Computed values

When CaCu4In (space group F-43m) is calculated with DFT (r2SCAN), the density of states N(E) averaged over approximately E_F ± 0.4 eV is 0.415 states/eV per atom.

When a substitutional Bi impurity at the Sn site (Bi(Sn)) in SnTe2 (space group P6_3mc) (substituted fraction x = 1/8) is calculated with HSE06+D3(BJ), the substitutional energy is 0.40 eV.

When NaAgInGaTe4 (space group I-4) is calculated with DFT (PBEsol), the polycrystalline shear wave velocity is 1.324 km s⁻¹ and the Debye temperature (elastic) is 138.6 K.

We ran DFT-LDA on the PtAu5Ag4(110) surface (space group P4/mmm) (film thickness 8.1 Å) and found that its work function is 5.06 eV.

When the MgZrPdAg(110) surface (space group F-43m) (film thickness 13.9 Å) is calculated with TM, the work function is 3.90 eV.

We ran hybrid DFT (HSE06) on Zr6In4AlGa (space group I4/mmm) and found that its polycrystalline shear wave velocity is 2.868 km s⁻¹ and its Debye temperature (elastic) is 344.7 K.

We ran WC on a neutral P-site vacancy (V(P)) in CrPO5 (space group Cc) (pure-element reservoirs, 28-atom supercell) (remark: doubtful: it includes the strain energy of another functional's geometry) and found that its defect formation energy is 8.32 eV.

When the Sr2PtZn(010) surface (space group Amm2) (film thickness 4.4 Å) is calculated with DFT (r2SCAN), the average nearest-neighbor distance is 2.767 Å, the separation of the film's two opposite outermost atomic planes is 3.767 Å and the shortest interatomic contact is 2.518 Å.

When TaPtIn (space group F-43m) is calculated with hybrid DFT (HSE06), the K_0 is 178 GPa.

When the (11-20) surface of CoAg2Al2 (space group R3m) (8.4 Å film) is calculated with DFT (PBEsol), the work function is 4.31 eV.

When the BaAuGa2(11-20) surface (space group R-3m) (film thickness 4.4 Å) is calculated with DFT (r2SCAN), the work function is 3.46 eV.

When a neutral interstitial O atom (O(i)) in Ba2ZnN2 (space group I4/mmm) (25-atom supercell) is calculated with PBE0 (remark: doubtful: the moment doesn't fit the electron count, so bands are partly filled on this k-mesh), the calculated widest band gap in the vicinity of the Fermi level is 0.688 eV, the calculated energy gap between occupied and unoccupied states is 0.000 eV, the total spin moment per cell is 1.749 μB and the largest on-site spin moment is 0.278 μB.